DFT results

Task: estimate the r²SCAN result for K₃MnO₃ (space group P2₁/c, #14).
Answer: MFP below which phonons contribute 50% of κ_lat at 300 K (r²SCAN, BTE) 11.7 nm and four-phonon scattering rate of heat-carrying phonons normalized to their total rate at 300 K (Boltzmann equation, r2SCAN functional) 8.3 %